Calculated properties

## Hf3ZrO8 (space group P-42m), +1% biaxial strain in the (001) plane
PBEsol results
calculated energy gap: 4.14 eV

## anatase-type ZrO2 (space group I41/amd), +3% isotropic strain within the (001) plane
PBEsol results
strain-induced change in total energy: 19.77 meV atom⁻¹
average in-plane normal stress (+ tensile, − compressive): 7.594 GPa

## hexagonal sodium gold telluride (NaAuTe) (space group P63/mmc)
MACE-MPA-0 (machine-learned potential) results
lowest zone-centre optic mode frequency (negative when imaginary): 14.37 cm⁻¹

## tetragonal ordered Ba0.5Sr0.5TiO3 (space group P4/mmm), under 3 GPa pressure
PBE results
ΔV/V: -1.734 %

## rhombohedral yttrium scandium nitride (Y3Sc4N7) (space group R3m)
PBEsol results
volume: 12.5 A^3/atom

## rhombohedral PbZnSeTe (space group R3m)
PBE results
formation energy per atom: -0.40 eV atom⁻¹

## hexagonal CaIn2SbP (space group P63mc)
MACE-MPA-0 (machine-learned potential) results
Voigt–Reuss–Hill shear modulus: 19.51 GPa
E_VRH: 50.58 GPa
elastic constant C11: 64.37 GPa
elastic constant C12: 23.22 GPa
elastic constant C13: 33.07 GPa
elastic constant C33: 65.67 GPa

## MoSi2-type OsAl2, (001) in-plane biaxial strain of +1.6%, no out-of-plane cell relaxation
GW (G0W0@PBE) results
calculated minimum direct band gap: 1.640 eV

## Bi2Te2Se, 2D sheet, biaxially strained in plane by +1.5%
PBE+rVV10L results
E_vac − E_VBM: 5.57 eV

## rhombohedral BaTiO3 (space group R3m), -3% isotropic strain within the (0001) plane
GW (G0W0@PBE) results
calculated energy gap: 3.54 eV
experiment: unstrained BaTiO3 (perovskite, P4mm): band gap 3.3 eV (approximate)

## Mg2Cd2SeTe3 (space group Amm2)
PBEsol results
average electron effective mass: 0.12 m_0

## hexagonal tantalum tungsten nitride (TaW2N3) (space group P-6m2), -2% isotropic strain within the (0001) plane
PBE results
unit-cell edge length a: 2.841 Å
cell parameter along the c axis: 8.780 Å
density ρ: 15.98 g/cm3
mean NN distance: 2.193 Å
minimum first-shell distance around Ta: 2.214 Å
first-shell Ta bond distance (max.): 2.214 Å

## tetragonal copper tin oxide (CuSnO2) (space group P4mm)
PBE+D3(BJ) results
bulk modulus: 40 GPa

## monoclinic ordered Ge0.5Si0.5O2 (space group P2/c), +2% isotropic strain within the (001) plane
PBE results
remark: doubtful
hole effective mass (harmonic mean over directions): 1.352 m_0

## IrBiS (space group Pmn21)
PET-MAD-S 1.6 (machine-learned potential) results
volume: 20.6 A^3/atom

## cubic gadolinium tin oxide (Gd2Sn2O7) (space group Fd-3m), (001) in-plane biaxial strain of -4.5%, no out-of-plane cell relaxation
PBE results
mean NN distance: 2.082 Å
minimum first-shell distance around Sn: 2.023 Å
first-shell Sn bond distance (max.): 2.036 Å